First-principles data

Crystal, Functional, Result
isolated Pb_ad on H:Si(100)-(2×1) (one Si–H bond per dimer atom), r2SCAN+rVV10, "nearest H neighbor distance in the transition-state geometry of the most favorable hop 2.23 Å; zTS − z_top(clean) for the lowest-barrier hop 1.18 Å; Bader partial charge at the lowest-barrier hop's transition state 0.28 e; absolute value of the Hirshfeld-projected spin moment on the adatom, easiest-hop TS 1.04 Bohr magnetons"
"isolated Ta atom adsorbed on diamond(111) capped by a full monolayer of H, one per top C atom", r2SCAN+rVV10, nearest H neighbor distance at the minimum-energy binding site 2.40 Å; elevation above the unadsorbed surface's outermost atom at the energetically lowest site 2.40 Å; Bader partial charge at the energetically preferred site 0.04 e; magnitude of the adatom's Hirshfeld magnetic moment (spin only) at the lowest-energy site 2.89 Bohr magnetons